DFT results

| Compound | Symmetry | Theory | Result |
|---|---|---|---|
| BaRh₂BiSb | P2₁/m | r2SCAN | avg. Bader vol. (Ba) 25.3 Å^3; avg. Bader vol. (Rh) 22.4 Å^3; avg. Bader vol. (Bi) 25.9 Å^3; avg. Bader vol. (Sb) 24.5 Å^3 |
| CsCaTiF₆ | C2/m | r²SCAN+U | avg. Bader vol. (Cs) 41.6 Å^3; avg. Bader vol. (Ca) 11.7 Å^3; avg. Bader vol. (Ti) 7.9 Å^3; avg. Bader vol. (F) 17.1 Å^3 |
| TlBaVF₆ | P3m1 | r²SCAN+U | avg. Bader vol. (Tl) 24.1 Å^3; avg. Bader vol. (Ba) 23.1 Å^3; avg. Bader vol. (V) 7.7 Å^3; avg. Bader vol. (F) 13.3 Å^3 |
| TaNi₂P | Pnma | r2SCAN | avg. Bader vol. (Ta) 12.8 Å^3; avg. Bader vol. (Ni) 11.0 Å^3; avg. Bader vol. (P) 13.9 Å^3 |
| Mo₂Ni₈Pd | C2/m | r2SCAN | avg. Bader vol. (Mo) 13.2 Å^3; avg. Bader vol. (Ni) 11.1 Å^3; avg. Bader vol. (Pd) 14.9 Å^3 |
| CaMgPd6 | P4/mmm | r2SCAN | avg. Bader vol. (Ca) 11.3 Å^3; avg. Bader vol. (Mg) 5.4 Å^3; avg. Bader vol. (Pd) 18.7 Å^3 |
| Mg₂Ni₂Zn | Immm | r2SCAN | avg. Bader vol. (Mg) 6.2 Å^3; avg. Bader vol. (Ni) 21.9 Å^3; avg. Bader vol. (Zn) 18.0 Å^3 |
| TlTmCdCl₆ | P3̄1c | r²SCAN+rVV10 | avg. Bader vol. (Tl) 32.6 Å^3; avg. Bader vol. (Tm) 13.8 Å^3; avg. Bader vol. (Cd) 15.9 Å^3; avg. Bader vol. (Cl) 33.2 Å^3 |
| Ca₃B₂N₄ | C2/m | r2SCAN | avg. Bader vol. (Ca) 12.5 Å^3; avg. Bader vol. (B) 3.3 Å^3; avg. Bader vol. (N) 20.2 Å^3 |
| Fr₂KGdI₆ | Fm3̄m | r²SCAN+rVV10 | avg. Bader vol. (Fr) 52.3 Å^3; avg. Bader vol. (K) 19.9 Å^3; avg. Bader vol. (Gd) 17.8 Å^3; avg. Bader vol. (I) 57.8 Å^3 |
| YZr4S8 | R-3m | r2SCAN | avg. Bader vol. (Y) 14.6 Å^3; avg. Bader vol. (Zr) 12.9 Å^3; avg. Bader vol. (S) 28.5 Å^3 |
| Ti3MnB4 | Pmmm | r2SCAN | avg. Bader vol. (Ti) 8.7 Å^3; avg. Bader vol. (Mn) 15.1 Å^3; avg. Bader vol. (B) 9.2 Å^3 |